DFT results

Formula; Space group; Case; Theory; Remark; Result
SrPdMnSi2; F222; -; PET-OMat-S (machine-learned potential); -; volume 18 Å³/atom
Zr4FeNi; I422; -; HSE06; -; calculated band gap 0.0 eV
La2TaNbS8; C2; -; HSE06; -; electron effective mass 0.52 m_e
In2Ga5P3As4; R3m; -; PET-OMAD-S (machine-learned potential); -; volume 23 Å³/atom
Tl2SnPbTe3; Cm; -; PBEsol; without LO-TO splitting; highest zone-center phonon 138 cm-1
CuGePS; R3m; -; LDA (VWN); -; calculated band gap 0.0 eV
BeCd2Te3; Cc; -; LDA; -; volume 29 Å³/atom
ThCr2Si2-type SrCo2Si2; -; -; HSE12; -; calculated band gap 0.0 eV
EuCo2P2; I4/mmm; -; r2SCAN; "doubtful: it relaxed to a cell whose proportions differ from the given one's by over 8%; without LO-TO splitting"; highest zone-center phonon 380 cm-1
Ag3CuAl4; P4/mmm; -; r2SCAN; -; volume 16 Å³/atom
TaPt8; I4/mmm; under uniaxial strain of -0.8% in the [100] direction; r2SCAN; without LO-TO splitting; highest zone-center phonon 179 cm-1
LaY2In; P4/mmm; -; LDA; -; calculated band gap 0.0 eV